| compound | system | theory | shortest distance from the molecule's C to the surface's W [Å] | shortest distance from the molecule's O to the surface's W [Å] | shortest distance from the molecule's Ru to the surface's W [Å] | elongation of the molecule's most stretched C-O bond on adsorption [%] | net Bader charge of the adsorbed molecule [e] |
|---|---|---|---|---|---|---|---|
| bare W(110) | dicarbonyl(cyclopentadienyl)(ethyl)ruthenium adsorbed, 1.13 nm² cell | r2SCAN+rVV10 | 2.05 | 2.15 | 2.82 | 18 | -2.31 |